DFT results

formula & space group & system & method & result \\
\hline
Sn5GeSi3C3 & Cm & +2% biaxial strain in the (010) plane, other dimensions held & CHGNet 0.3.0 (machine-learned potential) & energy difference ΔE with respect to the unstrained lattice 11.27 meV atom⁻¹; mean in-plane stress σ_∥ (positive = tensile) 3.799 GPa \\
zinc-blende MgSe & F-43m & +2.4% biaxial strain in the (111) plane & PBEsol+D3(BJ) & energy difference ΔE with respect to the unstrained lattice 7.340 meV atom⁻¹; mean in-plane stress σ_∥ (positive = tensile) 1.930 GPa \\
GeSeSnTe & R3m, No. 160 & +1.5% (0001) biaxial strain & r2SCAN & energy difference ΔE with respect to the unstrained lattice 3.028 meV atom⁻¹; mean in-plane stress σ_∥ (positive = tensile) 1.137 GPa \\
Al₂GaN₃ & P6₃mc, No. 186 & +0.5% (0001) biaxial strain & PET-OMat-S (machine-learned potential) & energy difference ΔE with respect to the unstrained lattice 0.743 meV atom⁻¹; mean in-plane stress σ_∥ (positive = tensile) 2.143 GPa \\
MoN₂ & P6̄m2, No. 187 & +1.5% (0001) biaxial strain & PBEsol & energy difference ΔE with respect to the unstrained lattice 8.264 meV atom⁻¹; mean in-plane stress σ_∥ (positive = tensile) 9.384 GPa \\
AlGa2PAs2 & I-4m2 & +2% uniaxial strain along [100] & SevenNet-l3i5 (machine-learned potential) & energy difference ΔE with respect to the unstrained lattice 2.525 meV atom⁻¹; uniaxial normal stress (compression negative) 1.803 GPa \\
AlO₃Y & Imma, No. 74 & under uniaxial strain of -3% in the [100] direction & r2SCAN & energy difference ΔE with respect to the unstrained lattice 10.86 meV atom⁻¹; uniaxial normal stress (compression negative) -11.67 GPa \\
GaAlB2P4 & Amm2 & -1% biaxial strain in the (001) plane & PET-MAD-S 1.6 (machine-learned potential) & energy difference ΔE with respect to the unstrained lattice 2.092 meV atom⁻¹; mean in-plane stress σ_∥ (positive = tensile) -2.170 GPa \\